Crystal & Space group & Case & experiment & Method & Remark & Result \\
\hline
tetragonal Sc$_3$Pd$_2$Au$_4$ & I4/mmm, #139 & spin-orbit: if heavy & - & the Boltzmann equation for a metal (on r²SCAN's electron-phonon coupling, with PBEsol's spin-orbit correction) & - & phonon-limited electrical resistivity at room temperature 17.26 μΩ-cm; minimum over directions of the phonon-limited resistivity ρ at room temperature (r2SCAN, with SOC correction if any) 15.55 μΩ-cm; resistivity along the most resistive direction divided by that along the least resistive (r²SCAN, any spin-orbit correction included) 1.42; electronic mean free path ℓ at room temperature from r²SCAN, with any spin–orbit coupling correction included 9.3 nm; Drude momentum relaxation time of electrons at room temperature in r2SCAN, with any spin-orbit coupling correction included 17.2 fs; r2SCAN resistivity of a square wire of width 8 nm at room temperature, including any spin-orbit correction 28.1 μΩ-cm \\
W3Si2 & I4/mmm & spin-orbit: if heavy & - & the Boltzmann equation for a metal (on r²SCAN's electron-phonon coupling, with PBEsol's spin-orbit correction) & - & phonon-limited electrical resistivity at room temperature 46.66 μΩ-cm; minimum over directions of the phonon-limited resistivity ρ at room temperature (r2SCAN, with SOC correction if any) 39.67 μΩ-cm; resistivity along the most resistive direction divided by that along the least resistive (r²SCAN, any spin-orbit correction included) 1.82; electronic mean free path ℓ at room temperature from r²SCAN, with any spin–orbit coupling correction included 6.1 nm; Drude momentum relaxation time of electrons at room temperature in r2SCAN, with any spin-orbit coupling correction included 12.0 fs; r2SCAN resistivity of a square wire of width 8 nm at room temperature, including any spin-orbit correction 62.3 μΩ-cm \\
Fe3CoNi4 & P4/mmm & - & - & phonons alone in PBEsol, with the spins held in order, at 300 K & - & phonon-limited electrical resistivity at room temperature 2.46 μΩ-cm; electron mean free path due to electron-phonon scattering at room temperature 56.4 nm \\
cubic LiCa$_4$Ni$_3$H$_{12}$ & Im$\bar{3}$m, #229 & spin-orbit: if heavy & - & phonons alone in r²SCAN, at 300 K & - & phonon-limited electrical resistivity at room temperature 9.44 μΩ-cm; electronic mean free path ℓ at room temperature from r²SCAN, with any spin–orbit coupling correction included 20.3 nm \\
NiAs-type CrTe & P6$_3$/mmc, #194 & - & resistivity 500 μΩ cm (B8_1 (NiAs type), 298 K) & phonons alone in PBEsol, with the spins held in order, at 300 K & relaxed again to a c axis 8% shorter than its try's & phonon-limited electrical resistivity at room temperature 34.67 μΩ-cm; electron mean free path due to electron-phonon scattering at room temperature 4.3 nm \\
orthorhombic ScHf$_3$N$_4$ & Cmmm, #65 & spin-orbit: if heavy & - & the Boltzmann equation for a metal (on r²SCAN's electron-phonon coupling, with PBEsol's spin-orbit correction) & - & phonon-limited electrical resistivity at room temperature 15.24 μΩ-cm; minimum over directions of the phonon-limited resistivity ρ at room temperature (r2SCAN, with SOC correction if any) 14.34 μΩ-cm; resistivity along the most resistive direction divided by that along the least resistive (r²SCAN, any spin-orbit correction included) 1.10; electronic mean free path ℓ at room temperature from r²SCAN, with any spin–orbit coupling correction included 6.0 nm; Drude momentum relaxation time of electrons at room temperature in r2SCAN, with any spin-orbit coupling correction included 5.8 fs; r2SCAN resistivity of a square wire of width 8 nm at room temperature, including any spin-orbit correction 23.5 μΩ-cm \\
D03 Fe3Co & Fm-3m & - & - & phonons alone in PBEsol, with the spins held in order, at 300 K & - & phonon-limited electrical resistivity at room temperature 5.67 μΩ-cm; electron mean free path due to electron-phonon scattering at room temperature 23.4 nm \\
tetragonal RuSi$_2$ & P4/mmm, #123 & spin-orbit: if heavy & - & phonons alone in r²SCAN, at 300 K & - & phonon-limited electrical resistivity at room temperature 26.04 μΩ-cm; electronic mean free path ℓ at room temperature from r²SCAN, with any spin–orbit coupling correction included 9.5 nm \\
tetragonal YCoAl$_5$ & P4/mmm, #123 & spin-orbit: if heavy & - & phonons alone in r²SCAN, at 300 K & - & phonon-limited electrical resistivity at room temperature 9.97 μΩ-cm; electronic mean free path ℓ at room temperature from r²SCAN, with any spin–orbit coupling correction included 18.7 nm \\
orthorhombic FeNi$_2$ & Cmmm, #65 & - & - & phonons alone in PBEsol, with the spins held in order, at 300 K & - & phonon-limited electrical resistivity at room temperature 2.28 μΩ-cm; electron mean free path due to electron-phonon scattering at room temperature 64.5 nm \\
tetragonal Ta$_2$ZnGa$_5$ & P$\bar{4}$m2, #115 & spin-orbit: if heavy & - & the Boltzmann equation for a metal (on r²SCAN's electron-phonon coupling, with PBEsol's spin-orbit correction) & - & phonon-limited electrical resistivity at room temperature 17.28 μΩ-cm; minimum over directions of the phonon-limited resistivity ρ at room temperature (r2SCAN, with SOC correction if any) 15.69 μΩ-cm; resistivity along the most resistive direction divided by that along the least resistive (r²SCAN, any spin-orbit correction included) 1.38; electronic mean free path ℓ at room temperature from r²SCAN, with any spin–orbit coupling correction included 17.9 nm; Drude momentum relaxation time of electrons at room temperature in r2SCAN, with any spin-orbit coupling correction included 24.4 fs; r2SCAN resistivity of a square wire of width 8 nm at room temperature, including any spin-orbit correction 50.3 μΩ-cm \\
tetragonal Y$_2$CoAl$_8$ & P4/mmm, #123 & spin-orbit: if heavy & - & phonons alone in r²SCAN, at 300 K & - & phonon-limited electrical resistivity at room temperature 12.95 μΩ-cm; electronic mean free path ℓ at room temperature from r²SCAN, with any spin–orbit coupling correction included 13.9 nm \\
SrLaSe2 & P4/mmm & spin-orbit: if heavy & - & phonons alone in r²SCAN, at 300 K & - & phonon-limited electrical resistivity at room temperature 21.25 μΩ-cm; electronic mean free path ℓ at room temperature from r²SCAN, with any spin–orbit coupling correction included 10.6 nm \\
TaMo3 & Imma & spin-orbit: if heavy & - & the Boltzmann equation for a metal (on r²SCAN's electron-phonon coupling, with PBEsol's spin-orbit correction) & - & phonon-limited electrical resistivity at room temperature 5.62 μΩ-cm; minimum over directions of the phonon-limited resistivity ρ at room temperature (r2SCAN, with SOC correction if any) 4.53 μΩ-cm; resistivity along the most resistive direction divided by that along the least resistive (r²SCAN, any spin-orbit correction included) 1.91; electronic mean free path ℓ at room temperature from r²SCAN, with any spin–orbit coupling correction included 20.4 nm; Drude momentum relaxation time of electrons at room temperature in r2SCAN, with any spin-orbit coupling correction included 22.1 fs; r2SCAN resistivity of a square wire of width 8 nm at room temperature, including any spin-orbit correction 14.5 μΩ-cm \\
rhombohedral Th$_3$PaC$_4$ & R$\bar{3}$m, #166 & spin-orbit: if heavy & - & the Boltzmann equation for a metal (on r²SCAN's electron-phonon coupling, with PBEsol's spin-orbit correction) & - & phonon-limited electrical resistivity at room temperature 67.97 μΩ-cm; minimum over directions of the phonon-limited resistivity ρ at room temperature (r2SCAN, with SOC correction if any) 51.90 μΩ-cm; resistivity along the most resistive direction divided by that along the least resistive (r²SCAN, any spin-orbit correction included) 3.44; electron λ$_{mfp}$(300 K) 4.1 nm; Drude momentum relaxation time of electrons at room temperature in r2SCAN, with any spin-orbit coupling correction included 8.9 fs; r2SCAN resistivity of a square wire of width 8 nm at room temperature, including any spin-orbit correction 74.4 μΩ-cm \\
tetragonal MgPt$_5$Si & P4/mmm, #123 & spin-orbit: if heavy & - & the Boltzmann equation for a metal (on r²SCAN's electron-phonon coupling, with PBEsol's spin-orbit correction) & - & phonon-limited electrical resistivity at room temperature 21.45 μΩ-cm; minimum over directions of the phonon-limited resistivity ρ at room temperature (r2SCAN, with SOC correction if any) 19.18 μΩ-cm; resistivity along the most resistive direction divided by that along the least resistive (r²SCAN, any spin-orbit correction included) 1.47; electron λ$_{mfp}$(300 K) 6.8 nm; Drude momentum relaxation time of electrons at room temperature in r2SCAN, with any spin-orbit coupling correction included 12.1 fs; r2SCAN resistivity of a square wire of width 8 nm at room temperature, including any spin-orbit correction 32.2 μΩ-cm \\